Simulation summary

Crystal; Symmetry; Case; Method; Remark; Result
α-quartz SiO2; P3221; Hf on Si's site next to interstitial F, net spin 0 μB at charge +1 and 1 μB at charge 0, in a metastable form at charge +1; DFT (r2SCAN); "the same atoms are lower as another defect; one charge would lose its carrier to a band; such values missed their lab check"; reorganisation energy λ for q = 0, starting at the q = +1 equilibrium geometry 3.52 eV
cubic indium oxide; -; F interstitial defect, net spin 1 μB at charge 0 and 0 μB at charge -1; HISS; such values missed their lab check; reorganisation energy λ for q = -1, starting at the q = 0 equilibrium geometry 1.78 eV
GaAs (gallium arsenide); -; complex of Si substituting for As and an As vacancy, net spin 0 μB at charge +2 and 1 μB at charge +1; DFT (r2SCAN); "one charge is never the lowest (negative U); such values missed their lab check"; "reorganisation energy λ for q = +2, starting at the q = +1 equilibrium geometry 0.47 eV; Huang–Rhys factor S for relaxation in charge state +2 from the geometry of charge state +1 38; effective harmonic phonon energy of the q = +2 potential energy curve in the +2/+1 configuration coordinate diagram 12 meV; reorganisation energy λ for q = +1, starting at the q = +2 equilibrium geometry 0.33 eV; Huang–Rhys factor S for relaxation in charge state +1 from the geometry of charge state +2 29; effective harmonic phonon energy of the q = +1 potential energy curve in the +2/+1 configuration coordinate diagram 11 meV"
AlN (aluminum nitride); -; complex of Ca substituting for Al and an Al vacancy, net spin 2 μB at charge -2 and 1 μB at charge -3, in a metastable form at charge -2; DFT (r2SCAN); "the pair isn't bound at some charges; such values missed their lab check"; "reorganisation energy λ for q = -2, starting at the q = -3 equilibrium geometry 0.46 eV; Huang–Rhys factor S for relaxation in charge state -2 from the geometry of charge state -3 7.3; effective harmonic phonon energy of the q = -2 potential energy curve in the -2/-3 configuration coordinate diagram 48 meV; reorganisation energy λ for q = -3, starting at the q = -2 equilibrium geometry 0.61 eV; Huang–Rhys factor S for relaxation in charge state -3 from the geometry of charge state -2 9.2; effective harmonic phonon energy of the q = -3 potential energy curve in the -2/-3 configuration coordinate diagram 56 meV"
GaP (gallium phosphide); -; Rh substituting for Ga, net spin 1 μB at charge +1 and 0 μB at charge 0; DFT (r2SCAN); "the spin is unsure; a lower electronic state was found; such values missed their lab check"; "reorganisation energy λ for q = +1, starting at the q = 0 equilibrium geometry 0.23 eV; Huang–Rhys factor S for relaxation in charge state +1 from the geometry of charge state 0 22; effective harmonic phonon energy of the q = +1 potential energy curve in the +1/0 configuration coordinate diagram 10 meV; reorganisation energy λ for q = 0, starting at the q = +1 equilibrium geometry 0.24 eV; Huang–Rhys factor S for relaxation in charge state 0 from the geometry of charge state +1 16; effective harmonic phonon energy of the q = 0 potential energy curve in the +1/0 configuration coordinate diagram 14 meV"
4H-silicon carbide; -; Al substituting for C, on the quasi-cubic site of C, net spin 0 μB at charge +5 and 1 μB at charge +4; HISS; "it has rearranged away from the named sites; an unsure charge correction; such values missed their lab check"; "reorganisation energy λ for q = +5, starting at the q = +4 equilibrium geometry 0.50 eV; Huang–Rhys factor S for relaxation in charge state +5 from the geometry of charge state +4 8.4; effective harmonic phonon energy of the q = +5 potential energy curve in the +5/+4 configuration coordinate diagram 54 meV; reorganisation energy λ for q = +4, starting at the q = +5 equilibrium geometry 0.50 eV; Huang–Rhys factor S for relaxation in charge state +4 from the geometry of charge state +5 8.3; effective harmonic phonon energy of the q = +4 potential energy curve in the +5/+4 configuration coordinate diagram 54 meV"
beta-gallium oxide; -; complex of Ca substituting for Ga and a Ga vacancy, on the Ga site with 4 O neighbours at a mean 1.84 Å and the Ga site with 6 O neighbours at a mean 2.00 Å, net spin 1 μB at charge -1 and 0 μB at charge -2; DFT (r2SCAN); "one charge is never the lowest (negative U); such values missed their lab check"; "reorganisation energy λ for q = -1, starting at the q = -2 equilibrium geometry 1.01 eV; Huang–Rhys factor S for relaxation in charge state -1 from the geometry of charge state -2 30; effective harmonic phonon energy of the q = -1 potential energy curve in the -1/-2 configuration coordinate diagram 27 meV; reorganisation energy λ for q = -2, starting at the q = -1 equilibrium geometry 1.56 eV; Huang–Rhys factor S for relaxation in charge state -2 from the geometry of charge state -1 49; effective harmonic phonon energy of the q = -2 potential energy curve in the -1/-2 configuration coordinate diagram 28 meV"
Ge (germanium); -; complex of Bi at a substitutional site and P at a substitutional site, net spin 0 μB at charge +2 and 1 μB at charge +1; DFT (r2SCAN); "one charge is never the lowest (negative U); the pair isn't bound at some charges; such values missed their lab check"; "reorganisation energy λ for q = +2, starting at the q = +1 equilibrium geometry 0.17 eV; Huang–Rhys factor S for relaxation in charge state +2 from the geometry of charge state +1 12; effective harmonic phonon energy of the q = +2 potential energy curve in the +2/+1 configuration coordinate diagram 14 meV; effective harmonic phonon energy of the q = +1 potential energy curve in the +2/+1 configuration coordinate diagram 10 meV"
α-alumina; R-3c; complex of C substituting for Al and an O vacancy, net spin 0 μB at charge +3 and 1 μB at charge +2, in a metastable form at charge +2; DFT (r2SCAN); "it has rearranged away from the named sites; one charge is never the lowest (negative U); an unsure charge correction; such values missed their lab check"; "reorganisation energy λ for q = +3, starting at the q = +2 equilibrium geometry 1.73 eV; Huang–Rhys factor S for relaxation in charge state +3 from the geometry of charge state +2 27; effective harmonic phonon energy of the q = +3 potential energy curve in the +3/+2 configuration coordinate diagram 57 meV; reorganisation energy λ for q = +2, starting at the q = +3 equilibrium geometry 1.64 eV; Huang–Rhys factor S for relaxation in charge state +2 from the geometry of charge state +3 26; effective harmonic phonon energy of the q = +2 potential energy curve in the +3/+2 configuration coordinate diagram 57 meV"
Si (silicon); -; complex of Ge at a substitutional site and a C interstitial defect, net spin 1 μB at charge +1 and 0 μB at charge 0; hybrid DFT (HSE06); such values missed their lab check; "reorganisation energy λ for q = +1, starting at the q = 0 equilibrium geometry 0.10 eV; Huang–Rhys factor S for relaxation in charge state +1 from the geometry of charge state 0 3.2; effective harmonic phonon energy of the q = +1 potential energy curve in the +1/0 configuration coordinate diagram 32 meV; reorganisation energy λ for q = 0, starting at the q = +1 equilibrium geometry 0.11 eV; Huang–Rhys factor S for relaxation in charge state 0 from the geometry of charge state +1 3.2; effective harmonic phonon energy of the q = 0 potential energy curve in the +1/0 configuration coordinate diagram 34 meV"
zinc-blende InP; F-43m; Rh on In's site, net spin 2 μB at charge 0 and 3 μB at charge -1; DD-r2SCAN; "the spin is unsure; such values missed their lab check"; "reorganisation energy λ for q = 0, starting at the q = -1 equilibrium geometry 0.17 eV; Huang–Rhys factor S for relaxation in charge state 0 from the geometry of charge state -1 11; effective harmonic phonon energy of the q = 0 potential energy curve in the 0/-1 configuration coordinate diagram 15 meV; reorganisation energy λ for q = -1, starting at the q = 0 equilibrium geometry 0.18 eV; Huang–Rhys factor S for relaxation in charge state -1 from the geometry of charge state 0 11; effective harmonic phonon energy of the q = -1 potential energy curve in the 0/-1 configuration coordinate diagram 15 meV"
monoclinic ZrO2; P21/c; Pd on Zr's site, net spin 2 μB at charge +2 and 1 μB at charge +1, in a metastable form at charge +1; DFT (r2SCAN); "the same atoms are lower as another defect; one charge would lose its carrier to a band; from an extrapolated curve; such values missed their lab check"; "reorganisation energy λ for q = +2, starting at the q = +1 equilibrium geometry 0.54 eV; Huang–Rhys factor S for relaxation in charge state +2 from the geometry of charge state +1 13"
monoclinic hafnium oxide; -; complex of Mg substituting for Hf and an O vacancy, on the O site with 3 Hf neighbours at a mean 2.08 Å, net spin 0 μB at charge 0 and 1 μB at charge -1, in a metastable form at charge 0; HISS; such values missed their lab check; "reorganisation energy λ for q = 0, starting at the q = -1 equilibrium geometry 1.30 eV; Huang–Rhys factor S for relaxation in charge state 0 from the geometry of charge state -1 40; effective harmonic phonon energy of the q = 0 potential energy curve in the 0/-1 configuration coordinate diagram 28 meV; reorganisation energy λ for q = -1, starting at the q = 0 equilibrium geometry 1.25 eV; Huang–Rhys factor S for relaxation in charge state -1 from the geometry of charge state 0 38; effective harmonic phonon energy of the q = -1 potential energy curve in the 0/-1 configuration coordinate diagram 28 meV"
Si2CN4 (silicon carbodiimide nitride); Aea2; B interstitial defect; DD-RSH-CAM; "a lower state may be missing; a charge may not be stable; this method missed its lab check on levels"; dFC (hole capture, initial charge state 0) 2.60 eV
rutile (titanium dioxide); -; Cu substituting for Ti, net spin 1 μB at charge -2 and 0 μB at charge -3; hybrid DFT (HSE06); "depends on the cell's size; such values missed their lab check"; "reorganisation energy λ for q = -2, starting at the q = -3 equilibrium geometry 0.75 eV; Huang–Rhys factor S for relaxation in charge state -2 from the geometry of charge state -3 20; effective harmonic phonon energy of the q = -2 potential energy curve in the -2/-3 configuration coordinate diagram 29 meV; reorganisation energy λ for q = -3, starting at the q = -2 equilibrium geometry 0.73 eV; Huang–Rhys factor S for relaxation in charge state -3 from the geometry of charge state -2 22; effective harmonic phonon energy of the q = -3 potential energy curve in the -2/-3 configuration coordinate diagram 25 meV"
zinc-blende ZnS; -; vanadium substituting for Zn, net spin 2 μB at charge +1 and 3 μB at charge 0; HISS; such values missed their lab check; "reorganisation energy λ for q = +1, starting at the q = 0 equilibrium geometry 0.55 eV; Huang–Rhys factor S for relaxation in charge state +1 from the geometry of charge state 0 19; effective harmonic phonon energy of the q = +1 potential energy curve in the +1/0 configuration coordinate diagram 27 meV; reorganisation energy λ for q = 0, starting at the q = +1 equilibrium geometry 0.55 eV; Huang–Rhys factor S for relaxation in charge state 0 from the geometry of charge state +1 20; effective harmonic phonon energy of the q = 0 potential energy curve in the +1/0 configuration coordinate diagram 26 meV"
beta-silicon nitride; P6_3/m; complex of C substituting for Si and Ti substituting for Si, net spin 1 μB at charge -1 and 0 μB at charge -2, in a metastable form at charge -1; DFT (r2SCAN); "the spin is unsure; such values missed their lab check"; "reorganisation energy λ for q = -1, starting at the q = -2 equilibrium geometry 1.31 eV; Huang–Rhys factor S for relaxation in charge state -1 from the geometry of charge state -2 28; effective harmonic phonon energy of the q = -1 potential energy curve in the -1/-2 configuration coordinate diagram 42 meV; reorganisation energy λ for q = -2, starting at the q = -1 equilibrium geometry 1.33 eV; Huang–Rhys factor S for relaxation in charge state -2 from the geometry of charge state -1 19; effective harmonic phonon energy of the q = -2 potential energy curve in the -1/-2 configuration coordinate diagram 65 meV"
InGaZnO4 (IGZO); P2/m; complex of W substituting for In and a Zn vacancy, with its cations ordered, on the In site with 6 O neighbours at a mean 2.19 Å, net spin 0 μB at charge +1 and 1 μB at charge 0; HISS; such values missed their lab check; "reorganisation energy λ for q = +1, starting at the q = 0 equilibrium geometry 1.01 eV; Huang–Rhys factor S for relaxation in charge state +1 from the geometry of charge state 0 27; effective harmonic phonon energy of the q = +1 potential energy curve in the +1/0 configuration coordinate diagram 32 meV; reorganisation energy λ for q = 0, starting at the q = +1 equilibrium geometry 1.04 eV; Huang–Rhys factor S for relaxation in charge state 0 from the geometry of charge state +1 29; effective harmonic phonon energy of the q = 0 potential energy curve in the +1/0 configuration coordinate diagram 31 meV"
hexagonal La2O3; P-3m1; C on O's site, net spin 0 μB at charge +4 and 1 μB at charge +3, in a metastable form at charge +3; DD-r2SCAN; "it has rearranged away from the named sites; one charge is never the lowest (negative U); such values missed their lab check"; "reorganisation energy λ for q = +4, starting at the q = +3 equilibrium geometry 1.59 eV; Huang–Rhys factor S for relaxation in charge state +4 from the geometry of charge state +3 48; effective harmonic phonon energy of the q = +4 potential energy curve in the +4/+3 configuration coordinate diagram 30 meV; reorganisation energy λ for q = +3, starting at the q = +4 equilibrium geometry 1.28 eV; Huang–Rhys factor S for relaxation in charge state +3 from the geometry of charge state +4 38; effective harmonic phonon energy of the q = +3 potential energy curve in the +4/+3 configuration coordinate diagram 29 meV"
wurtzite GaN; P63mc; Si on Ga's site next to a vacancy of Ga, net spin 1 μB at charge +1 and 2 μB at charge 0; DD-r2SCAN; "the spin is unsure; may be a broken-symmetry spin state; such values missed their lab check"; "reorganisation energy λ for q = +1, starting at the q = 0 equilibrium geometry 0.64 eV; Huang–Rhys factor S for relaxation in charge state +1 from the geometry of charge state 0 16; effective harmonic phonon energy of the q = +1 potential energy curve in the +1/0 configuration coordinate diagram 36 meV; reorganisation energy λ for q = 0, starting at the q = +1 equilibrium geometry 0.56 eV; Huang–Rhys factor S for relaxation in charge state 0 from the geometry of charge state +1 13; effective harmonic phonon energy of the q = 0 potential energy curve in the +1/0 configuration coordinate diagram 36 meV"
hafnon (hafnium silicate); -; vanadium substituting for Hf, net spin 0 μB at charge +1 and 1 μB at charge 0; HISS; such values missed their lab check; "reorganisation energy λ for q = +1, starting at the q = 0 equilibrium geometry 0.88 eV; Huang–Rhys factor S for relaxation in charge state +1 from the geometry of charge state 0 17; effective harmonic phonon energy of the q = +1 potential energy curve in the +1/0 configuration coordinate diagram 41 meV; reorganisation energy λ for q = 0, starting at the q = +1 equilibrium geometry 0.95 eV; Huang–Rhys factor S for relaxation in charge state 0 from the geometry of charge state +1 18; effective harmonic phonon energy of the q = 0 potential energy curve in the +1/0 configuration coordinate diagram 42 meV"
HfZrO4 (HZO); Pc; Fe substituting for Hf, net spin 5 μB at charge +1 and 6 μB at charge 0; DFT (r2SCAN); "the same atoms are lower as another defect; the spin is unsure; a lower electronic state was found; from an extrapolated curve; such values missed their lab check"; "reorganisation energy λ for q = +1, starting at the q = 0 equilibrium geometry 0.86 eV; Huang–Rhys factor S for relaxation in charge state +1 from the geometry of charge state 0 22"
ZnSe (zinc selenide); -; Se self-interstitial, net spin 1 μB at charge +1 and 0 μB at charge 0; DD-r2SCAN; such values missed their lab check; "reorganisation energy λ for q = +1, starting at the q = 0 equilibrium geometry 0.32 eV; Huang–Rhys factor S for relaxation in charge state +1 from the geometry of charge state 0 24; effective harmonic phonon energy of the q = +1 potential energy curve in the +1/0 configuration coordinate diagram 12 meV; reorganisation energy λ for q = 0, starting at the q = +1 equilibrium geometry 0.41 eV; Huang–Rhys factor S for relaxation in charge state 0 from the geometry of charge state +1 27; effective harmonic phonon energy of the q = 0 potential energy curve in the +1/0 configuration coordinate diagram 14 meV"
MgO (magnesium oxide); -; Ge substituting for Mg, net spin 0 μB at charge +2 and 1 μB at charge +1; DFT (r2SCAN); "one charge is never the lowest (negative U); from an extrapolated curve; such values missed their lab check"; "reorganisation energy λ for q = +1, starting at the q = +2 equilibrium geometry 1.84 eV; Huang–Rhys factor S for relaxation in charge state +1 from the geometry of charge state +2 26"